First-principles data

Crystal & Symmetry & System & Theory & Result \\
\hline
CoSnTeO$_6$ & P-31c, #163 & (2-1-14) surface, terminated by a half-occupied layer of O, with a half-occupied layer of O and O beneath & r2SCAN+U & E$_{surf}$ 1.18 J/m^2 \\
CrP$_2$ & C2/m, #12 & chromium–phosphorus anti-site defect pair, charge: 0 & DFT-r2SCAN & antisite pair formation energy (nearby sites) 4.54 eV \\